First-principles data

Formula  System  Theory  Remark  Optical effective mass along c of the undoped host in the rigid-band approximation at the same hole concentration [mₑ]  Hole optical effective mass perpendicular to c from the rigid bands of the pristine host at equal carrier density [mₑ]
GaAlAs2 (P-4m2) with C on 3.12% of the As sites (6.8×10²⁰ cm⁻³)  ordered alloy, periodic array of neutral dopants, at the undoped r2SCAN lattice, no spin-orbit coupling  HSE06 on r2SCAN geometries  this method missed its lab check  0.467  0.471
GaAlAs2 (P-4m2) with Cd on 6.25% of the Ga sites (6.8×10²⁰ cm⁻³)  ordered alloy, periodic array of neutral dopants, at the undoped r2SCAN lattice, no spin-orbit coupling  LAK on r2SCAN geometries  the same calculation in HSE06 missed its lab check  0.498  0.499
GaAlAs₂ (P-4m2) doped with beryllium to 6.8×10²⁰ cm⁻³ (6.25% of the gallium sites)  ordered alloy, neutral dopants in a periodic supercell, undoped r2SCAN lattice parameters, without SOC  TASK on r2SCAN geometries  the same calculation in HSE06 missed its lab check  0.475  0.480
GaAlAs2 (P-4m2) with Cd on 12.5% of the Al sites (1.4×10²¹ cm⁻³)  ordered alloy, periodic array of neutral dopants, at the undoped r2SCAN lattice, no spin-orbit coupling  r2SCAN  the same calculation in HSE06 missed its lab check  0.510  0.510